First-principles data

## 0.25 ML O(fcc)/Ir(111)-(2×2), Nb atom (bonded to 5 Cl, and to O of the surface) of intact adsorbed NbCl5, coverage 0.98 per nm²
PBEsol ΔSCF on r2SCAN+rVV10 geometries results
remark: its lab check passed, but had no case like this; partly dissociated, with a bond stretched by over 18%; its calibration, in a metal, may not carry over; at best metastable, as a reacted form is lower; a bond of the surface opens; less sure for a transition metal in a compound
Nb 3d5/2 binding energy (referenced to the Fermi level, calibrated to one measured line): 205.07 eV